low-density a-InGaZnO4 (ρ = 5.53 g/cm³), O atom (bonded to 2 In and 2 Zn; to 2 In and 1 Zn without the defect; 2.74 Å from the defect) at interstitial H (charge -1; as H on metal; nearest metals In at 1.8 Å, In at 2.1 Å, Zn at 2.9 Å, In at 3.4 Å and In at 3.5 Å) by r2SCAN meta-GGA (remark: not checked against measurements; a learned potential made the glass; usually not the lowest form at this charge; without the cell's charged background, about 0.2 eV higher per unit of positive charge; with the core hole its sign may differ) -> O 1s XPS binding energy shift (initial-state approximation) referenced to the mean of all O sites in the defect-free film -0.35 eV, initial-state chemical shift of the O 1s XPS binding energy from the same atom's defect-free value -0.28 eV